Computed values

According to DFT (LDA), perovskite CaTiO₃:Ga,Ta (1 Ga_Ti + 1 Ta_Ti per 8 f.u.) (stress-free P1 cell, most stable ordering found, pseudocubic frame with a ≤ b ≤ c, single-domain state at 0 K, strain held fixed) (remark: the same calculation in r2SCAN+rVV10 missed its lab check; functionals disagree over twofold along one direction; the cell is polar, so this may be a frozen ferroelectric's response; r2SCAN+rVV10 overestimates undoped CaTiO3's permittivity) has a smallest principal value of the zero-frequency dielectric tensor of 140, a second-largest eigenvalue of the total (electronic + ionic) dielectric tensor of 162 and a largest eigenvalue of the static dielectric tensor of 206. According to DFT (LDA), KNbO₃ in its perovskite form ((110) epitaxial film, -2% in-plane biaxial strain, Amm2 (No. 38), apc ≤ bpc, single-domain, T = 0 K, strain held fixed) (remark: the same calculation in r2SCAN+rVV10 missed its lab check; the cell is polar, so this may be a frozen ferroelectric's response) has a smallest principal value of the zero-frequency dielectric tensor of 38.5, a second-largest eigenvalue of the total (electronic + ionic) dielectric tensor of 48.5 and a largest eigenvalue of the static dielectric tensor of 100. At the DFT (LDA) level, a coherent periodic TiO₂/ZrO₂ multilayer in the anatase structure with (100)-oriented layers (3 and 1 cation planes in turn, stress-free, space group P21/m, the ideal anatase cell's axes, single domain at 0 K and fixed strain) (remark: the same calculation in r2SCAN+rVV10 missed its lab check) shows a smallest principal value of the zero-frequency dielectric tensor of 24.4, a second-largest eigenvalue of the total (electronic + ionic) dielectric tensor of 50.5 and a largest eigenvalue of the static dielectric tensor of 76.3. According to DFT-PBEsol, a (001) superlattice of anatase TiO2 and HfO2 (5 and 1 cation planes in turn, stress-free, space group C2, the ideal anatase cell's axes a ≤ b, single domain at 0 K and fixed strain) (remark: the same calculation in r2SCAN+rVV10 missed its lab check; functionals disagree on whether it's polar; the cell is polar, so this may be a frozen ferroelectric's response; its symmetry isn't settled) has a smallest principal value of the zero-frequency dielectric tensor of 23.7, a second-largest eigenvalue of the total (electronic + ionic) dielectric tensor of 78.7 and a largest eigenvalue of the static dielectric tensor of 85.3. At the r²SCAN+rVV10 with PBEsol's Born charges and ε∞ level, Na/F co-doped BaZrO₃ perovskite (1 Na replacing Ba and 1 F replacing O per 8 f.u.) (most stable configuration found, relaxed to zero stress, Amm2, apc ≤ bpc ≤ cpc, single-domain at 0 K, fixed strain) (remark: this method missed its lab check; a very soft mode makes the permittivity uncertain along one axis) shows a smallest principal value of the zero-frequency dielectric tensor of 42.6, a second-largest eigenvalue of the total (electronic + ionic) dielectric tensor of 59.3 and a largest eigenvalue of the static dielectric tensor of 75.7. At the r²SCAN+rVV10 with PBEsol's Born charges and ε∞ level, rutile TiO2 with 3 Sb for Ti and 1 Li for Ti in 16 formula units (lowest arrangement found, stress-free, space group C2, the ideal rutile cell's axes a ≤ b, single domain at 0 K and fixed strain) (remark: this method missed its lab check; the rutile cell can't hold a distortion that may lower it; functionals disagree over twofold along one direction; undoped rutile TiO2 comes out much too soft) shows a smallest principal value of the zero-frequency dielectric tensor of 61.8, a second-largest eigenvalue of the total (electronic + ionic) dielectric tensor of 88.0 and a largest eigenvalue of the static dielectric tensor of 174.